DFT results

C8H16CuN2O5 in Pmmn; r2SCAN+rVV10; energy offset ΔE to the next same-spin valence band 0.00 eV
NdMnGeH in P4/nmm; r²SCAN; mean Bader atomic volume of neodymium 19.4 Å^3; mean Bader atomic volume of manganese 14.3 Å^3; mean Bader atomic volume of germanium 24.9 Å^3; mean Bader atomic volume of hydrogen 8.2 Å^3
Ni3In in P6_3/mmc; r²SCAN; incompressibility 167 GPa
NaAc2MnO6 in P2_1/c; r2SCAN+U; mean Bader atomic volume of sodium 6.7 Å^3; mean Bader atomic volume of manganese 6.4 Å^3; mean Bader atomic volume of actinium 20.6 Å^3; mean Bader atomic volume of oxygen 13.0 Å^3
Ba2AlBiAs in P2_1/m; r2SCAN+rVV10; bismuth 6p band centre (filled states only, Fermi level at zero) -2.59 eV; number of electrons in occupied 4s states per As atom 1.7; arsenic 4s band centre (filled states only, Fermi level at zero) -10.57 eV; number of electrons in occupied 4p states per As atom 4.6; arsenic 4p band centre (filled states only, Fermi level at zero) -2.36 eV
K2Rh2USe6 in C2/m; r2SCAN+rVV10 shifted to the HSE06 gap; refractive index extrapolated to infinite wavelength 2.77; high-frequency relative permittivity 7.65; n at 589 nm 3.24; long-wavelength Δn 0.449; 589 nm birefringence 0.929; photon energy hν at the 1 per micron onset of direct absorption 1.81 eV
GdScO3 in Imma; r²SCAN; hole mass along the a-axis 0.70 m0; hole effective mass along c 1.6 m0; hole mass along the b-axis 2.8 m0
HfTaMo2 in P4/mmm; r²SCAN; DOS(EF) 1.23 per eV per atom
CsCo2F6 in I4_1/amd; r2SCAN+U; mean Bader atomic volume of cesium 37.2 Å^3; mean Bader atomic volume of cobalt 7.9 Å^3; mean Bader atomic volume of fluorine 14.2 Å^3
RbK2TlBr4 in P2/m; r2SCAN+rVV10; elastic modulus c46 7.9 GPa
La5RhTe4 in I4/mmm; r2SCAN+rVV10; number of electrons in occupied 5d states per La atom 2.1; lanthanum 5d band centre (filled states only, Fermi level at zero) -2.77 eV; number of electrons in occupied 4f states per La atom 0.2; lanthanum 4f band centre (filled states only, Fermi level at zero) -2.28 eV; number of electrons in occupied 4d states per Rh atom 8.3; rhodium 4d band centre (filled states only, Fermi level at zero) -2.59 eV
BaAu2InGe in P4/nmm; r²SCAN; interband contribution to ε2 at 3 eV 10; interband contribution to ε2 at 5 eV 6.7
Bi2ZnTiO6 in P4mm; HSE; calculated direct band gap 3.24 eV; calculated band gap with SOC 1.95 eV; calculated minimum vertical band gap in the presence of SOC 2.98 eV
CsNpRuS3 in P2_1/m; HSE; calculated bandgap 0.00 eV
CsAc(CO3)2 in C2/c; r²SCAN; C–O nearest-neighbor distance 1.27 Å; Ac–O nearest-neighbor distance 2.53 Å; Cs–O nearest-neighbor distance 3.04 Å
Pr2Bi in I4/mmm; r2SCAN+rVV10; mean atoms-in-molecules (AIM) charge on Pr 0.90 e; mean atoms-in-molecules (AIM) charge on Bi -1.80 e
Zr2PdZn16 in R3m; r²SCAN; number of electrons in occupied 4d states per Zr atom 3.8; zirconium 4d band centre (filled states only, Fermi level at zero) -1.83 eV; number of electrons in occupied 4d states per Pd atom 9.5; palladium 4d band centre (filled states only, Fermi level at zero) -3.28 eV; number of electrons in occupied 3d states per Zn atom 10; zinc 3d band centre (filled states only, Fermi level at zero) -7.83 eV
Sc5As2Se2 in Cmce; r²SCAN; V/N 19.7 A^3/atom
WFe2Be in Fm-3m; r²SCAN; real part ε1 of the complex permittivity for 633 nm light 9.1; imaginary part of the dielectric constant at a wavelength of 633 nm 27
TaVC in P3m1; r²SCAN; average interband ε₂ between 800 and 2500 nm 40
C22H24N4NiO8 in P-1; r2SCAN+rVV10; H–O nearest-neighbor distance 0.97 Å; H–C nearest-neighbor distance 1.08 Å; C–O nearest-neighbor distance 1.25 Å; N–C nearest-neighbor distance 1.31 Å; N–Ni nearest-neighbor distance 2.06 Å
YSc2SnB in P4/mmm; r²SCAN; real part ε1 of the complex permittivity for 633 nm light 8.7; imaginary part of the dielectric constant at a wavelength of 633 nm 17
Pr3Mn4Sn4 in Immm; r²SCAN; maximum sphere-projected spin moment ms without 4f moments 4.02 Bohr magnetons; total energy of the lowest non-AM ordering minus that of the lowest AM ordering -106 meV per magnetic atom
Na2ZnHf2Se6 in C2/m; r2SCAN+rVV10; electron density-of-states effective mass 1.5 m0; conduction band effective density of states Nc at 300 K 4.8e+19 cm^-3; energy separation between the two lowest conduction bands 0.41 eV; mh* 0.73 m0; mdh* 1.8 m0; Nv at 300 K 6.1e+19 cm^-3